First-principles data

fluorinated monoclinic HfO2(-111), with 18.3 F per nm², one impact of a neutral 25 eV Ar atom, incident at 55° from the normal, on a line that passes 1.85 Å from F 1.2 Å above the top and 0.91 Å from F 0.9 Å above the top, slab at 0 K, depths below the host's highest atom, negative above it by r2SCAN molecular dynamics (remark: the total energy wasn't well conserved; one trajectory, not a mean) → projectile kinetic energy E_k at time 165.5 fs 3.10 eV
clean (100) surface of silicon with buckled dimers in a p(2×2) arrangement, one impact of a neutral 50 eV Xe atom, incident along the normal, aimed at a point 0.1 Å from the highest Si atom, on a line that passes 0.10 Å from Si at the top and 1.82 Å from Si 1.4 Å below the top, slab at 0 K, depths below the host's highest atom, negative above it by r2SCAN molecular dynamics (remark: one trajectory, not a mean) → projectile kinetic energy E_k at time 42.3 fs 22.74 eV, projectile kinetic energy E_k at time 54 fs 18.00 eV, projectile kinetic energy E_k at time 111.3 fs 6.66 eV, projectile kinetic energy E_k at time 228.4 fs 2.15 eV, projectile kinetic energy E_k at time 354.4 fs 1.06 eV, projectile kinetic energy E_k at time 522.4 fs 0.27 eV
Cl/Si0.5Ge0.5(100)-(2×1) at a coverage of 1 Cl per dimer atom, one impact of a neutral 25 eV Xe atom, incident along the normal, aimed at a point 0.1 Å from the highest Si atom, on a line that passes 0.64 Å from Cl 1.9 Å above the top and 0.10 Å from Si at the top, slab at 0 K, depths below the host's highest atom, negative above it by r2SCAN molecular dynamics (remark: one trajectory, not a mean) → projectile kinetic energy E_k at time 1.3 fs 25.02 eV, projectile kinetic energy E_k at time 11.6 fs 24.98 eV, projectile kinetic energy E_k at time 22.3 fs 24.41 eV, projectile kinetic energy E_k at time 33.4 fs 21.11 eV, projectile kinetic energy E_k at time 43.3 fs 14.33 eV, projectile kinetic energy E_k at time 46.2 fs 12.48 eV
free monolayer of h-BN, one impact of a neutral 15 eV Ar atom, incident along the normal, aimed at a point 0.1 Å from the middle of the widest gap between the top atoms, on a line that passes 1.35 Å from N at the top and 1.38 Å from B at the top, slab at 0 K, depths below the host's highest atom, negative above it by r2SCAN molecular dynamics (remark: one trajectory, not a mean) → projectile kinetic energy E_k at time 1.3 fs 15.02 eV, projectile kinetic energy E_k at time 8.9 fs 14.70 eV, projectile kinetic energy E_k at time 16.6 fs 12.46 eV, projectile kinetic energy E_k at time 26.7 fs 3.98 eV, projectile kinetic energy E_k at time 62.9 fs 1.23 eV, projectile kinetic energy E_k at time 87.6 fs 1.29 eV
restructured amorphous Si3N4 with fluorine and NH, one impact of a neutral 50 eV Ar atom, incident at 75° from the normal, on a line that passes 1.95 Å from F 0.4 Å below the top and 1.99 Å from H 0.7 Å above the top, slab at 0 K, depths below the host's highest atom, negative above it by r2SCAN molecular dynamics (remark: one trajectory, not a mean; a learned potential made the glass) → projectile kinetic energy E_k at time 25.9 fs 49.95 eV, projectile kinetic energy E_k at time 30.1 fs 49.90 eV, projectile kinetic energy E_k at time 55.5 fs 49.29 eV, projectile kinetic energy E_k at time 76.8 fs 40.39 eV, projectile kinetic energy E_k at time 100.2 fs 40.78 eV, projectile kinetic energy E_k at time 127.9 fs 40.86 eV
two-dimensional MoS2 monolayer, one impact of a neutral 5 eV O atom, incident along the normal, aimed at a point 0.1 Å from the highest Mo atom, on a line that passes 1.77 Å from S at the top and 1.80 Å from S at the top, slab at 0 K, depths below the host's highest atom, negative above it by r2SCAN molecular dynamics (remark: the total energy wasn't well conserved; one trajectory, not a mean) → projectile kinetic energy E_k at time 73.6 fs 0.65 eV, projectile kinetic energy E_k at time 94.7 fs 0.54 eV, projectile kinetic energy E_k at time 220 fs 0.84 eV, projectile kinetic energy E_k at time 303 fs 0.26 eV, projectile kinetic energy E_k at time 410.3 fs 0.05 eV, projectile kinetic energy E_k at time 564.8 fs 0.41 eV
two-dimensional WSe2 monolayer, one impact of a neutral 50 eV Ar atom, incident along the normal, on a line that passes 1.12 Å from Se at the top and 1.16 Å from W 1.7 Å below the top, slab at 0 K, depths below the host's highest atom, negative above it by r2SCAN molecular dynamics (remark: one trajectory, not a mean) → projectile kinetic energy E_k at time 23.7 fs 22.36 eV, projectile kinetic energy E_k at time 30.3 fs 14.29 eV, projectile kinetic energy E_k at time 90.8 fs 1.98 eV, projectile kinetic energy E_k at time 173.2 fs 2.83 eV, projectile kinetic energy E_k at time 243.8 fs 3.42 eV, projectile kinetic energy E_k at time 300.1 fs 4.73 eV
bare (110) face of Mo, one impact of a neutral 75 eV Ar atom, incident along the normal, aimed at a point 0.1 Å from the middle of the widest gap between the top atoms, on a line that passes 1.56 Å from Mo at the top and 1.72 Å from Mo at the top, slab at 0 K, depths below the host's highest atom, negative above it by r2SCAN molecular dynamics (remark: one trajectory, not a mean) → projectile kinetic energy E_k at time 22.1 fs 48.47 eV, projectile kinetic energy E_k at time 26.4 fs 42.88 eV, projectile kinetic energy E_k at time 30.4 fs 11.26 eV, projectile kinetic energy E_k at time 68.8 fs 1.72 eV, projectile kinetic energy E_k at time 163.4 fs 1.39 eV, projectile kinetic energy E_k at time 225.9 fs 2.33 eV
bare W(110), one impact of a neutral 75 eV Ar atom, incident along the normal, on a line that passes 0.87 Å from W at the top and 0.84 Å from W 2.1 Å below the top, slab at 0 K, depths below the host's highest atom, negative above it by r2SCAN molecular dynamics (remark: one trajectory, not a mean) → projectile kinetic energy E_k at time 0.7 fs 75.02 eV, projectile kinetic energy E_k at time 4.1 fs 74.98 eV, projectile kinetic energy E_k at time 7.5 fs 74.76 eV, projectile kinetic energy E_k at time 10.9 fs 73.69 eV, projectile kinetic energy E_k at time 14.4 fs 66.67 eV, projectile kinetic energy E_k at time 18.4 fs 34.54 eV
amorphous SiO2 with 4.1 Si-CH3 per nm², one impact of a neutral 5 eV H atom, incident along the normal, aimed at a point 0.1 Å from the highest Si atom, on a line that passes 1.28 Å from H 1.7 Å above the top and 1.40 Å from C 0.8 Å above the top, slab at 0 K, depths below the host's highest atom, negative above it by r2SCAN molecular dynamics (remark: one trajectory, not a mean; a learned potential made the glass) → projectile kinetic energy E_k at time 13.6 fs 0.79 eV, projectile kinetic energy E_k at time 14.1 fs 1.09 eV, projectile kinetic energy E_k at time 16.9 fs 3.74 eV, projectile kinetic energy E_k at time 19.2 fs 4.34 eV, projectile kinetic energy E_k at time 21.4 fs 4.47 eV